Computed values

compound; space group; case; theory; remark; result; experiment
Pb3MgSe2Te2; R3m; -1% biaxial strain in the (10-10) plane; r2SCAN; -; lattice strain Δd/d0 of the (10-10) planes 0.940 %; -
Ga2AlAsS3; Cm; -; r2SCAN; -; "cell length a 12.80 Å; lattice constant b 3.770 Å; c lattice constant 6.624 Å; ρ_calc 3.554 g/cc; mean nearest-neighbour distance 2.277 Å; angle β between the conventional lattice vectors a and c 99.33 °"; -
Mg4HgZnO6; P-3m1; -; PBEsol; -; heat of formation -2.11 eV/atom; -
AgAlTe2; Pmn2_1; +0.8% biaxial strain in the (100) plane; SCAN+rVV10; doubtful: the gap is so narrow that the bands may be crossed or inverted; calculated direct band gap 0.243 eV; unstrained AgAlTe2 (chalcopyrite, I-42d): band gap 2.2 eV